First-principles data

According to LDA on PBEsol geometries, amorphous solid Ru45Al30C25 (formed by rapid cooling of the melt) (remark: some light atoms bonded to each other; a learned potential made the glass) has a D(EF) of 0.48 states/(eV atom).